First-principles data

Calculations on a zirconium–nitrogen defect pair (Zr_Hf–Nᵢ) in monoclinic HfO₂ (q = +1) with r2SCAN yield a q_Bader(O) averaged over 2 atoms 1.5 Å from the defect center of -0.94 e, a Bader charge of one O atom 2.3 Å from the defect center of -1.34 e, a Bader charge of one O atom 2.4 Å from the defect center of -1.35 e, a Bader charge of one O atom 2.5 Å from the defect center of -1.30 e, a Bader charge of one O atom 3.0 Å from the defect center of -1.35 e and a Bader charge of one O atom 3.1 Å from the defect center (lower value of the 2 types at that distance) of -1.35 e.